Boltzmann equation in r²SCAN, with In's mass set to 27 gives LuInO3 in Ibca (temperature: 300, mass of: In, mass: 27.0) a Tr(κph)/3 at T = 300 K from the phonon Boltzmann equation at the r2SCAN level, with one atomic species assigned a different mass of 10.32 W/m-K, a r2SCAN Boltzmann-transport lattice thermal conductivity κl along the best-conducting direction at 300 K after mass substitution on one element of 11.21 W/m-K, a smallest principal component of the lattice thermal conductivity tensor at 300 K from the Boltzmann transport equation with r²SCAN and a modified mass for one element of 8.70 W/m-K, a r2SCAN-BTE phonon thermal conductivity anisotropy factor (highest/lowest direction) at 300 K after changing the atomic mass of one element of 1.29, an isotopically pure average lattice thermal conductivity at 300 K (r2SCAN, BTE, one element's mass changed) of 10.33 W/m-K and an average phonon linewidth-to-frequency ratio at 300 K from the r2SCAN Boltzmann transport equation with the mass of one element modified of 1.51 %.

Boltzmann equation in r²SCAN, with Bi's mass set to 45 gives Bi₂MnScO₆ in C2/c, monoclinic (temperature: 300, mass of: Bi, mass: 45.0) (remark: without scattering by spins) a Tr(κph)/3 at T = 300 K from the phonon Boltzmann equation at the r2SCAN level, with one atomic species assigned a different mass of 3.07 W/m-K, a r2SCAN Boltzmann-transport lattice thermal conductivity κl along the best-conducting direction at 300 K after mass substitution on one element of 3.46 W/m-K, a smallest principal component of the lattice thermal conductivity tensor at 300 K from the Boltzmann transport equation with r²SCAN and a modified mass for one element of 2.53 W/m-K, a r2SCAN-BTE phonon thermal conductivity anisotropy factor (highest/lowest direction) at 300 K after changing the atomic mass of one element of 1.37, an isotopically pure average lattice thermal conductivity at 300 K (r2SCAN, BTE, one element's mass changed) of 3.07 W/m-K and a BTE-calculated LTC along the a axis at 300 K using r2SCAN with one element assigned a different mass of 3.27 W/m-K.